monoclinic VCoO₄ (space group C2/m, monoclinic) by r2SCAN+U → formation energy from the elements -1.79 eV per atom
OsInGaAl (space group Pmn21) by r2SCAN+rVV10 → formation energy from the elements -0.25 eV per atom
trigonal CuLiNaPO₄ (space group P3₂, trigonal) by HSE06 → formation energy from the elements -1.99 eV per atom
K2MgSiTe2S2 (space group P-421m) by r2SCAN → formation energy from the elements -1.09 eV per atom
orthorhombic Ga₄Co₃ (space group Cmmm, orthorhombic) by r2SCAN → formation energy from the elements -0.15 eV per atom
tetragonal BeReTi₂ (space group P4/mmm, tetragonal) by r2SCAN → formation energy from the elements -0.33 eV per atom
hexagonal Tl₂Te (space group P6₃/mmc, hexagonal) by r2SCAN+rVV10 → formation energy from the elements -0.30 eV per atom [expt.: Tl2Te (C2/c): formation enthalpy -92 kJ/mol (298 K)]
tetragonal FeNi₇O₈ (space group I4/mmm, tetragonal) by r2SCAN+U → formation energy from the elements -1.25 eV per atom
tetragonal Fe₅Te₄ (space group P4mm, tetragonal) by r2SCAN → formation energy from the elements -0.09 eV per atom
TmZrGa4 (space group C2/m) by r2SCAN → formation energy from the elements -0.66 eV per atom
tetragonal Zr₂Y₂NaKO₈ (space group P4̄2₁m, tetragonal) by r2SCAN → formation energy from the elements -3.33 eV per atom
trigonal GaInSeS₂ (space group P3̄m1, trigonal) by HSE06+D3 → formation energy from the elements -0.72 eV per atom
CsNaBa4Ta6O20 (space group P4mm) by r2SCAN+rVV10 → formation energy from the elements -3.18 eV per atom
tetragonal SnPbBe₂₂Cu₂₀Ni₄ (space group P4mm, tetragonal) by r2SCAN → formation energy from the elements -0.13 eV per atom
hexagonal In₂CdN₂ (space group P6₃/mmc, hexagonal) by r2SCAN → formation energy from the elements 0.14 eV per atom
zinc-blende BeS by HSE06 → formation energy from the elements -1.20 eV per atom [expt.: formation enthalpy -55.8 kcal/mol, or -1.21 eV/atom (298 K)]
tetragonal Ta₂Se (space group P4/nmm, tetragonal) by r2SCAN+rVV10 → formation energy from the elements -0.54 eV per atom
orthorhombic MoWO₆ (space group Pnma, orthorhombic) by HSE06 → formation energy from the elements -1.97 eV per atom
orthorhombic Hf₄Si₂As₆H (space group Cmm2, orthorhombic), non-spin-polarized by r2SCAN → formation energy from the elements -0.67 eV per atom
tetragonal Al₄MgLi₂Te₈ (space group P4̄, tetragonal) by r2SCAN+rVV10 → formation energy from the elements -0.73 eV per atom
Cs2NbI4F2 (space group I4/mmm) by r2SCAN+rVV10 → formation energy from the elements -1.89 eV per atom
α-SnO (space group P4/nmm) by r2SCAN → formation energy from the elements -1.36 eV per atom [expt.: formation enthalpy -285.8 kJ/mol (romarchite)]
monoclinic Na₃LuY₂P₆S₁₈ (space group P2₁, monoclinic) by r2SCAN+rVV10 → formation energy from the elements -1.08 eV per atom
orthorhombic MoTaZr₄C₂N₂ (space group Pmma, orthorhombic) by r2SCAN → formation energy from the elements -1.20 eV per atom
monoclinic Ni₉Fe₃Mg₂P₇ (space group P2₁/m, monoclinic) by r2SCAN → formation energy from the elements -0.57 eV per atom
hexagonal Au₁₁Pt₄Ba₃ (space group P6̄2m, hexagonal) by r2SCAN → formation energy from the elements -0.51 eV per atom
tetragonal Sc₂GeSe (space group I4₁/amd, tetragonal) by r2SCAN → formation energy from the elements -1.43 eV per atom
tetragonal CdCa₃O₄ (space group P4/mmm, tetragonal) by r2SCAN+rVV10 → formation energy from the elements -2.80 eV per atom
cubic Zn₄B₆O₁₃ (space group I4̄3m, cubic) by HSE06 → formation energy from the elements -2.24 eV per atom
tetragonal Mg₃Rb₉H₁₄F (space group I4/mcm, tetragonal) by r2SCAN → formation energy from the elements -0.49 eV per atom
hexagonal AlTi₃B₄ (space group P6₃/mmc, hexagonal) by r2SCAN → formation energy from the elements -0.94 eV per atom
tetragonal AlRbSi (space group P4/nmm, tetragonal) by r2SCAN → formation energy from the elements -0.12 eV per atom